Simulation summary

According to SCAN, a thin (010)-oriented layer of TiSi (titanium monosilicide) (about 10 Å thick, with Hf for the outermost Ti) has a WF of 3.48 eV.

According to PBE+D3(BJ), a sheet of TaSnS4 (P2/m) (1 layer) has a WF of 5.50 eV.

At the PBE+D3 level, the (110) surface of Li3Cd (Fm-3m) (7.0 Å film) shows a WF of 3.26 eV.

According to PBE, the (10-10) surface of WCu5 (P6322) (3.9 Å film) has a WF of 4.13 eV.

At the PBEsol level, a thin (110)-oriented layer of intermetallic NiAg (about 8 Å thick) shows a WF of 4.79 eV.

At the PBEsol level, a (100)-oriented surface of tantalum niobium phosphide (TaNbP₂) (Imm2) (5.0 Å film) shows a WF of 4.58 eV.

At the PBE level, a (112̄0)-oriented surface of molybdenum chromium nitride (Mo₃CrN₄) (P6̄m2) (5.6 Å film) (remark: doubtful) shows a WF of 4.22 eV.

According to PBE, the (100) surface of Au3In (Pmmn) (9.4 Å film) has a WF of 4.80 eV.

According to PBEsol, a (112̄0)-oriented surface of intermetallic NiFe (P6̄m2) (7.4 Å film) has a WF of 4.34 eV.

At the PBE level, a thin (0001)-oriented layer of Rh (rhodium) (about 11 Å thick, with Co for the outermost Rh) shows a WF of 4.70 eV.

At the r²SCAN level, Bi-site Pb in a sheet of BiSbTe₃ (1 in 4) shows a WF of 5.19 eV.

At the PBEsol level, a thin (100)-oriented layer of barium magnesium germanide (BaMgGe) (about 12 Å thick, with In for the outermost Mg) shows a WF of 3.27 eV.

According to PBE+D4, a (0001) film of Ag (about 7 Å thick, with Cu for the outermost Ag) has a WF of 4.51 eV.

At the PBEsol level, the (110) surface of TiCo2Al (P4/mmm) (4.1 Å film) shows a WF of 4.58 eV.

According to vdW-DF2, the (11-20) surface of CoPdNi (P3m1) (6.5 Å film) has a WF of 4.52 eV.

At the LDA level, a (100)-oriented surface of As₂B₃Sb (Imm2) (5.2 Å film) shows a WF of 5.55 eV.